First-principles data

We ran DFT (r2SCAN) on CaGe<sub>2</sub>O<sub>5</sub> (P-1) (+2% biaxial (100) strain at constant perpendicular cell length) (remark: doubtful: two programs disagree under PBEsol) and found that its strain-induced change in total energy is 9.927 meV/atom.

When MnFr<sub>2</sub>I<sub>2</sub>Cl<sub>4</sub> (I4/mmm) is calculated with LAK, the maximum spin magnetic moment on a single atom is 3.407 Bohr magnetons.

When ThCaRb<sub>2</sub>Se<sub>4</sub> (P2/m) is calculated with optB86b-vdW, the atomic volume is 32.0 Å3/atom.

When Zn<sub>3</sub>CdS<sub>3</sub>Te (P3m1) ([1-100] axis strained uniaxially by +1.5%) is calculated with hybrid DFT (HSE06), the atomic volume is 23.7 Å3/atom.

We ran SCAN on Sc2AgSn (Fm-3m) (remark: doubtful: it includes the strain energy of another functional's geometry) and found that its formation enthalpy is -0.58 eV atom⁻¹.

We ran Stillinger-Weber (force field) on Zn3HgS2Se2 (R3m) and found that its G<sub>H</sub> is 29.64 GPa, its Hill Young's modulus E<sub>H</sub> is 78.32 GPa, its elastic stiffness coefficient c<sub>11</sub> is 112.1 GPa, its elastic stiffness coefficient c<sub>12</sub> is 52.85 GPa, its elastic stiffness coefficient c<sub>13</sub> is 50.95 GPa and its elastic stiffness coefficient c<sub>33</sub> is 124.6 GPa.

When Li2TiF6 (Fm-3m) is calculated with DFT-LDA (remark: without LO-TO splitting), the highest Γ-point phonon frequency is 659 cm⁻¹.

We ran DFT (r2SCAN) on Sn<sub>2</sub>CaSb (P4/mmm) and found that its lowest optical-branch frequency at the BZ center (negative for an imaginary mode) is 30.75 cm⁻¹.